When the metal with the most spin at an O vacancy (charge +1) in InGaZnO4 (amorphous, low density, 5.53 g/cm³) is calculated with DFT-r2SCAN (remark: not checked against measurements; a learned potential made the glass; this method's Ga and In couplings were 30 to 70% too small in two measured radicals; the isotropic part lacks core polarization; such forms are almost never the stable ones; some sites may ionize in a larger cell), the isotropic ¹¹⁵In hyperfine coupling (mean over 13 sites where that is In) is 2935 MHz, the isotropic ¹¹⁵In hyperfine coupling (lowest of 13 sites where that is In) is 1515 MHz, the isotropic ¹¹⁵In hyperfine coupling (highest of 13 sites where that is In) is 5183 MHz, the scatter (1σ) of the isotropic ¹¹⁵In hyperfine coupling (over 13 sites where that is In) is 1346 MHz, the isotropic ¹¹⁵In hyperfine coupling (mean over the 8 sites where it's bonded to 4 O) is 3070 MHz and the isotropic ¹¹⁵In hyperfine coupling (mean over the 4 sites where it's bonded to 5 O) is 2107 MHz.